Calculated properties

crystal	symmetry	system	functional	remark	result
(10-10)-oriented CoAg surface	P63/mmc	4.6 Å film	PBEsol	-	net magnetization 0.85 μB/atom
MgCd2Te3	P3m1	-	LDA	doubtful: it includes the strain energy of another functional's geometry	ΔHf -0.45 eV/atom
D019 WCo3	P63/mmc	(0001) surface, 8.2 Å film	PBE	-	electronic density of states near the Fermi level (within about 0.2 eV) 0.939 states/eV per atom; spin polarisation near the Fermi level -51.30 %; maximum site-projected spin moment 0.663 μB
Sn2SO3	R-3m	neutral Sn vacancy (6-fold site), 24-atom cell	r2SCAN	-	total magnetization of the cell 4.002 μB; maximum site-projected spin moment 0.634 μB